Calculated properties

## centrosymmetric orthorhombic (Pbcn) HfO₂ with Ce dopants on 6.25% of the metal sites, clamped to the polar phase's (001) plane at -3% biaxial strain, in its own lowest orientation, one quasi-random Hf30Ce2O64 cell
HSE06 on r2SCAN+rVV10 geometries results
remark: not checked against measurements
energy relative to the polar Pca21 film: -75.5 meV per formula unit

## isolated neutral C–F diatomic system, lowest electronic state found, relative to the separate atoms
scalar-relativistic Hartree-Fock results
remark: not checked against measurements
interaction energy (0.25 Å apart): 840.6 eV
interaction energy (0.3 Å apart): 584.6 eV
interaction energy (0.35 Å apart): 423.9 eV
interaction energy (0.4 Å apart): 303.9 eV
interaction energy (0.45 Å apart): 216.0 eV
interaction energy (0.5 Å apart): 152.4 eV